* La4Po3Te [Pm-3m]: AM05+SOC (remark: doubtful: it includes the strain energy of another functional's geometry) energy of mixing from LaPo and LaTe in the Fm-3m structure 6.570 meV/atom